Ag5 Cu1 Sn2 (space group Fmm2, No. 42) by OFR2 -> density of states within about 0.4 eV of the Fermi level 0.275 states/eV per atom
Al2 Mg3 Pd4 (space group P3̄m1, No. 164), Cd replacing Pd (Cd_Pd) (8-fold site), 1 in every 16 substituted by HSE06 -> density of states within about 0.4 eV of the Fermi level 0.283 states/eV per atom